Simulation summary

ωB97M-V//ωB97X-D3(BJ) predicts that H atom loss from gas-phase P₂H₄⁻ to give PH₂PH⁻ (parent molecule: diphosphane) (remark: not checked against measurements; the ion is at best metastable) has a D(0 K) of 1.44 eV.
ωB97M-V//ωB97X-D3(BJ) predicts that Br atom loss from gas-phase SiClBrI⁻ to give SiClI⁻ (remark: not checked against measurements) has a D(0 K) of 3.83 eV.
ωB97M-V//ωB97X-D3(BJ) gives the gas-phase dissociation In(vinyl)3⁻ → In(vinyl)2 + C2H3⁻ (remark: not checked against measurements) a D(0 K) of 2.94 eV.
ωB97M-V//ωB97X-D3(BJ) predicts that the gas-phase dissociation SnEt2Cl⁺ → SnEtCl + C2H5⁺ (remark: not checked against measurements) has a D(0 K) of 2.49 eV.
ωB97M-V//ωB97X-D3(BJ) predicts that the gas-phase dissociation ZnH(OSiMe3)⁻ → ZnH⁻ + OSiMe3 (remark: not checked against measurements) has a D(0 K) of 3.76 eV.
ωB97M-V//ωB97X-D3(BJ) gives the gas-phase dissociation CoCl2(NHMe2)⁻ (in loosely held pieces) → CoCl2⁻ + HNMe2 (remark: not checked against measurements) a D(0 K) of 0.30 eV.
ωB97M-V//ωB97X-D3(BJ) predicts that the gas-phase dissociation TiH3Cl⁻ → TiH3⁻ + Cl (remark: not checked against measurements) has a D(0 K) of 5.23 eV.
ωB97M-V//ωB97X-D3(BJ) predicts that the gas-phase dissociation IrCp(CO)(PMe3)⁺ → Ir(CO)(PMe3) + Cp⁺ (remark: not checked against measurements) has a D(0 K) of 6.02 eV.
ωB97M-V//ωB97X-D3(BJ) gives the gas-phase dissociation ZnEt(NCO)⁺ → ZnEt⁺ + NCO (remark: not checked against measurements) a D(0 K) of 1.88 eV.
ωB97M-V//ωB97X-D3(BJ) predicts that the gas-phase dissociation SiCl4(PMe3)⁻ → SiCl4⁻ + PMe3 (remark: not checked against measurements) has a D(0 K) of 0.15 eV.
ωB97M-V//ωB97X-D3(BJ) gives the gas-phase dissociation InO(OH)⁺ → In(OH) + O⁺ (remark: not checked against measurements) a D(0 K) of 6.89 eV.
ωB97M-V//ωB97X-D3(BJ) gives the gas-phase dissociation W(vinyl)Cl5⁺ (rearranged) → WCl5 + C2H3⁺ (remark: not checked against measurements; far from the other functionals) a D(0 K) of 2.44 eV.
ωB97M-V//ωB97X-D3(BJ) gives the gas-phase dissociation GaH3(PMe3)⁺ (in loosely held pieces) → GaH3 + PMe3⁺ (remark: not checked against measurements) a D(0 K) of 1.20 eV.
ωB97M-V//ωB97X-D3(BJ) predicts that the gas-phase dissociation CClBr2I⁺ (rearranged) → CBr2I⁺ + Cl (remark: not checked against measurements; the ion is at best metastable) has a D(0 K) of 1.06 eV.
ωB97M-V//ωB97X-D3(BJ) predicts that the gas-phase dissociation VI4⁺ → VI3 + I⁺ (remark: not checked against measurements; unsure, as CCSD(T) disagrees; includes a large, rough spin-orbit shift; the double hybrid and the other functionals disagree) has a D(0 K) of 3.14 eV.
ωB97M-V//ωB97X-D3(BJ) predicts that gas-phase bond cleavage in WSCl₂⁻ yielding WCl₂ + S⁻ (remark: not checked against measurements; a ground state's spin is unsure) has a D(0 K) of 5.43 eV.
ωB97M-V//ωB97X-D3(BJ) gives the gas-phase dissociation RhCp(C2Me2)(CO)⁺ → Rh(C2Me2)(CO) + Cp⁺ (C2Me2: 2-butyne) (remark: not checked against measurements) a D(0 K) of 5.01 eV.
ωB97M-V//ωB97X-D3(BJ) gives I atom loss from gas-phase CFBrI⁻ to give CFBr⁻ (remark: not checked against measurements) a D(0 K) of 2.32 eV.
ωB97M-V//ωB97X-D3(BJ) gives the gas-phase reaction Rh(NO)⁻ → Rh + NO⁻ (remark: not checked against measurements; unsure, as CCSD(T) disagrees; a ground state's spin is unsure; an atom's spin-orbit lowering may be too small) a D(0 K) of 2.88 eV.
ωB97M-V//ωB97X-D3(BJ) predicts that the HCO + Cl⁺ dissociation channel of isolated HCOCl⁺ (remark: not checked against measurements) has a D(0 K) of 5.21 eV.
ωB97M-V//ωB97X-D3(BJ) predicts that the gas-phase dissociation HNsBu2⁺ → CH3CH2CH(CH3)NH + CH3CHCH2CH3⁺ (parent molecule: di-sec-butylamine) (remark: not checked against measurements) has a D(0 K) of 2.90 eV.
ωB97M-V//ωB97X-D3(BJ) predicts that the gas-phase dissociation TaF5(OH2)⁺ (rearranged) → TaF4(OH2)⁺ + F (remark: not checked against measurements) has a D(0 K) of 0.98 eV.
ωB97M-V//ωB97X-D3(BJ) gives the gas-phase dissociation SnEt3Cl⁻ → SnEt2Cl⁻ + C2H5 (remark: not checked against measurements) a D(0 K) of 0.63 eV.
ωB97M-V//ωB97X-D3(BJ) gives gas-phase bond cleavage in SnH₂I⁻ yielding SnHI + H⁻ (remark: not checked against measurements) a D(0 K) of 3.56 eV.
ωB97M-V//ωB97X-D3(BJ) gives the gas-phase dissociation AsH2Et⁺ → AsHEt + H⁺ (remark: not checked against measurements) a D(0 K) of 7.75 eV.
ωB97M-V//ωB97X-D3(BJ) predicts that Br atom loss from gas-phase FeOBr⁻ to give FeO⁻ (remark: not checked against measurements; unsure, as CCSD(T) disagrees; spin-contaminated) has a D(0 K) of 4.52 eV.
ωB97M-V//ωB97X-D3(BJ) gives the gas-phase dissociation Ru(acac)2(CO)2⁺ → Ru(acac)(CO)2 + acac⁺ (rearranged) (acac: acetylacetonato) (remark: not checked against measurements) a D(0 K) of 4.09 eV.
ωB97M-V//ωB97X-D3(BJ) predicts that the gas-phase dissociation GaCl(OH)⁻ → Ga(OH) + Cl⁻ (remark: not checked against measurements) has a D(0 K) of 1.21 eV.
ωB97M-V//ωB97X-D3(BJ) predicts that Cl atom loss from gas-phase TaH₂Cl₂⁻ to give TaH₂Cl⁻ (remark: not checked against measurements; a ground state's spin is unsure) has a D(0 K) of 5.44 eV.
ωB97M-V//ωB97X-D3(BJ) gives H atom loss from gas-phase ScH₂(NH₂)⁻ to give ScH(NH₂)⁻ (remark: not checked against measurements) a D(0 K) of 3.01 eV.
ωB97M-V//ωB97X-D3(BJ) gives gas-phase bond cleavage in VO₂(OH)⁻ yielding VO(OH) + O⁻ (remark: not checked against measurements; unsure, as CCSD(T) disagrees) a D(0 K) of 6.39 eV.
ωB97M-V//ωB97X-D3(BJ) predicts that the gas-phase dissociation GeClI⁺ → GeCl⁺ + I (remark: not checked against measurements) has a D(0 K) of 0.53 eV.